According to r2SCAN, VNiP₈ [P3̄1c] has a max. atomic moment of 1.16 μ_B, a net magnetization of 0.08 T, a magnitude of the spin polarization at the Fermi level of 50 % and an energy gain of the FM state over the most stable alternative spin configuration of 35 meV per magnetic atom.

At the r2SCAN+U level, CuGaO(AsO₄) [Pnma] shows a max. atomic moment of 0.72 μ_B, a net magnetization of 0.00 T and an energy gain of the FM state over the most stable alternative spin configuration of -1.7 meV per magnetic atom.

At the r2SCAN level, MnAl2 [P4/nmm] shows a max. atomic moment of 3.07 μ_B, a net magnetization of 0.00 T, a magnitude of the spin polarization at the Fermi level of 0.00 % and an energy gain of the FM state over the most stable alternative spin configuration of -44.2 meV per magnetic atom.

At the r2SCAN+U level, LuCoO3 [P63cm] (remark: the magnetic order is undecided) shows a max. atomic moment of 1.89 μ_B, a net magnetization of 0.00 T, a magnitude of the spin polarization at the Fermi level of 0.00 % and an energy gain of the FM state over the most stable alternative spin configuration of 0.0 meV per magnetic atom.

According to r2SCAN, MgFeCu₂ [P1] (remark: the magnetic order is undecided) has a max. atomic moment of 2.93 μ_B, a net magnetization of 0.58 T, a magnitude of the spin polarization at the Fermi level of 24 % and an energy gain of the FM state over the most stable alternative spin configuration of 0.0 meV per magnetic atom.

At the r2SCAN level, CaMn₃Ge [I4/mmm] (remark: the magnetic order is undecided) shows a max. atomic moment of 3.91 μ_B, a net magnetization of 0.00 T, a magnitude of the spin polarization at the Fermi level of 0.00 % and an energy gain of the FM state over the most stable alternative spin configuration of -177 meV per magnetic atom.

At the r2SCAN level, Ca₂Os₂O₇ [C2] shows a max. atomic moment of 1.25 μ_B and a net magnetization of 0.00 T.

At the r2SCAN+rVV10 level, TlFeTe₂ [Fdd2] shows a max. atomic moment of 3.37 μ_B, a net magnetization of 0.00 T and an energy gain of the FM state over the most stable alternative spin configuration of -354 meV per magnetic atom.